First-principles data

## tetragonal IrMgPtSc in P4mm, neutral vacant Ir site, supercell of 32 atoms
optB88-vdW results
DOS near E_F (about ±0.4 eV): 0.310 states/eV per atom

## hexagonal perovskite RbCoCl3 in P63/mmc, (11-20) surface, 13.8 Å film
r²SCAN+rVV10 results
maximum site-projected spin moment: 2.637 μ_B

## trigonal AuIrRhZn3Zr3 in P3
v2-sregTM results
DOS near E_F (about ±0.4 eV): 0.608 states/eV per atom

## Ba4NiO6 in R-3c, neutral O vacancy, 44-atom cell
r²SCAN0 results
remark: doubtful: the cells may be in different spin or electronic states, so their differences needn't come from the stated change
theoretical largest E_g near the Fermi energy: 3.081 eV
theoretical gap between the highest occupied and lowest unoccupied levels: 3.081 eV

## trigonal Mg7Zn in P3m1, neutral Mg-on-Zn antisite, supercell of 72 atoms
DFT-r2SCAN results
mean outward relaxation of the nearest neighbours around the defect: 0.064 Å
largest displacement of a host atom: 0.071 Å

## orthorhombic Mo3Pd13 in Amm2, substitutional Pt impurity at the Pd site (site 1 of 7), 1 out of 26
OFR2 results
remark: doubtful: it includes the strain energy of another functional's geometry
substitutional energy: -0.2 eV

## hexagonal BIr in P63/mmc, substitutional Al impurity at the B site, 1 out of 16
DFT-r2SCAN results
DOS near E_F (about ±0.4 eV): 0.151 states/eV per atom

## Ta2Te2Se, neutral Se vacancy in a sheet, 30-atom cell
TASK results
theoretical gap between the highest occupied and lowest unoccupied levels: 0.000 eV

## (100) orthorhombic O8U3 surface in Cmmm, 10.4 Å thick film
DFT-PBEsol results
average nearest-neighbour interatomic distance: 2.100 Å
distance between the top and bottom atomic planes of the slab: 9.309 Å
minimum atomic pair distance r_min: 2.062 Å

## (110) tetragonal Fe2PdTi3 surface in P4/mmm, 4.1 Å thick film
EAM (force field) results
surface energy γ: 1.7 J/m^2

## Mo2TaW, thin (010)-oriented layer, roughly 9 angstroms thick, using the ordered phase's crystallographic axes, outermost molybdenum atoms replaced by titanium
DFT-PBEsol results
work function: 4.8 eV

## (101) tetragonal AuGaSe2 surface in I-42m, 15.4 Å thick film
DFT-PBEsol results
ionization potential (IP): 5.8 eV

## UAs in Fm-3m, (001) surface, 8.5 Å film
DFT-r2SCAN results
theoretical bandgap: 0.0 eV
expt.: bulk UAs (Fm-3m): band gap 0 eV (a metal, no gap)

## Ta2VO6 in P42/mnm, In substituting for V, 1 in 4
r²SCAN+rVV10 results
remark: not the ground state; doubtful: the moment doesn't fit the electron count, so bands are partly filled on this k-mesh
total spin magnetic moment of the cell: 8.834 μ_B
maximum site-projected spin moment: 2.214 μ_B

## (311) cubic Cu3Ge surface in Pm-3m, 5.5 Å thick film
DFT-PBEsol results
surface energy γ: 1.4 J/m^2

## TiNb3Al8 in Cm
DFT-r2SCAN results
volume: 16 Å³ per atom